Computed values

Formula & Symmetry & Functional & Spin canting angle [deg] & Weak FM moment per magnetic site [Bohr magnetons] \\
\hline
LaWO3 & Pnma & r²SCAN with spin-orbit coupling & 3.13 & 0.122 \\
orthorhombic BiCrO$_{3}$ & - & r²SCAN with spin-orbit coupling & 1.19 & 0.049 \\
FeRhO$_{3}$ & R3c & r²SCAN with spin-orbit coupling & 0.39 & 0.024 \\
perovskite ScCrO$_{3}$ & - & r²SCAN+U with spin-orbit coupling & 1.86 & 0.095 \\
Sr$_{2}$LaOsO$_{6}$ & P2$_{1}$/c & r²SCAN with spin-orbit coupling & 2.97 & 0.141 \\
Sr2CrOsO6 & P4/mcc & r²SCAN+U with spin-orbit coupling & 2.00 & 0.086 \\